First-principles data

With SevenNet-0 (machine-learned potential), we obtain for Y$_{3}$AgAuIn intermetallic (I4/mmm, #139) a B$_{0}$ of 67 GPa. With rVV10, we obtain for ReMo2S3Se2Te (Cm) a B$_{0}$ of 39 GPa. Calculations on FeRuAl$_{4}$ intermetallic (Cmmm, #65) with PET-OMAD-S (machine-learned potential) yield a B$_{0}$ of 157 GPa. Calculations on CdHg3TeSSe2 (Amm2) with SevenNet-0 (machine-learned potential) yield a B$_{0}$ of 40 GPa. With PET-MAD-S 1.6 (machine-learned potential), we obtain for Ti$_{3}$GeN$_{2}$ (P6$_{3}$/mmc, #194) a B$_{0}$ of 186 GPa. With PET-MAD-S 1.6 (machine-learned potential), we obtain for RhCu$_{2}$Al$_{3}$ intermetallic (P$\bar{3}$m1, #164) a B$_{0}$ of 139 GPa. With PET-OMAD-S (machine-learned potential), we obtain for CsCl-type RhY a B$_{0}$ of 110 GPa. Calculations on BaSrPdAg (F-43m) with PET-OMat-S (machine-learned potential) yield a B$_{0}$ of 32 GPa. Calculations on Bi4SSeTe4 (Cm) with SevenNet-0+D3(BJ) (machine-learned potential) yield a B$_{0}$ of 40 GPa. Calculations on Ga$_{3}$In$_{2}$SbAs$_{4}$ (R3m, #160) with GGA-PBEsol yield a B$_{0}$ of 57 GPa. Calculations on Sr$_{2}$H$_{3}$Br (P$\bar{3}$m1, #164) with PET-OMat-S (machine-learned potential) yield a B$_{0}$ of 35 GPa. Calculations on Mg$_{2}$Y$_{3}$Ag intermetallic (P4/mmm, #123) with GGA-PBEsol yield a B$_{0}$ of 51 GPa. Calculations on SrPt$_{3}$Ga$_{2}$ intermetallic (P6/mmm, #191) with GGA-PBEsol yield a B$_{0}$ of 144 GPa. Calculations on CaAsN (P2$_{1}$/m, #11) with rev-vdW-DF2 yield a B$_{0}$ of 62 GPa. With GGA-PBEsol, we obtain for the lanthanum nickel carbide La$_{2}$NiC$_{2}$ (I4/mmm, #139) a B$_{0}$ of 99 GPa. Calculations on BaGa2S2Te2 (Cccm) with GGA-PBEsol yield a B$_{0}$ of 29 GPa.